When rhombohedral InAl$_4$PAs$_4$ (R3m, #160) (-1.5% uniaxial strain along [0001]) is calculated with GFN1-xTB (tight binding), the volume is 22.4 Å³/atom. We ran GGA-PBEsol on trigonal BaLaAg$_2$Sb$_2$ (P$\bar{3}$m1, #164) and found that its volume is 28.1 Å³/atom. We ran GGA-PBEsol on monoclinic GaB$_3$Sb$_2$As$_2$ (Cm, #8) and found that its volume is 17.7 Å³/atom. When cubic calcium indate (CaIn$_2$O$_4$) (Fd$\bar{3}$m, #227) (-3.6% biaxial strain in the (001) plane) is calculated with r2SCAN meta-GGA, the volume is 13.9 Å³/atom. We ran HSE06 hybrid DFT on monoclinic Sn$_2$Si$_3$ (Cm, #8) and found that its volume is 25.2 Å³/atom. We ran r2SCAN meta-GGA on rhombohedral SnGeSi$_8$ (R3m, #160) and found that its volume is 21.7 Å³/atom. When CdZn3O4 (Amm2) is calculated with GGA-PBEsol, the volume is 13.4 Å³/atom. We ran CAM-B3LYP on Cs2Na3LiAs2 (Pm) and found that its volume is 32.3 Å³/atom. When trigonal TiCoS$_2$ (P$\bar{3}$1m, #162) is calculated with r²SCAN+rVV10, the volume is 15.0 Å³/atom. We ran r²SCAN+D3(BJ) on cubic RhAsSe (P2$_1$3, #198) and found that its volume is 17.5 Å³/atom. We ran r2SCAN meta-GGA on rhombohedral YNiAgZn (R3m, #160) and found that its volume is 18.3 Å³/atom. When orthorhombic YPtNi (Imma, #74) is calculated with HSE06 hybrid DFT, the volume is 16.8 Å³/atom.